DFT results

- amorphous InGaZnO4 quenched at 270 K/ps, O atom (bonded to 1 In and 2 Ga; to 2 In and 2 Ga without the defect; 2.45 Å from the defect) at interstitial H (charge -1; as a hydroxyl; nearest metals Zn at 2.4 Å, Ga at 2.4 Å, Ga at 2.8 Å, Ga at 3.4 Å and Ga at 3.6 Å): HSE06 on r2SCAN geometries (remark: such values missed their lab check; a learned potential made the glass; metals trap two of the electrons, and in HSE06 such forms are almost never as stable as charge +1; includes a lasting rearrangement of the glass) ¹⁷O quadrupole coupling constant (C_Q) 4.04 MHz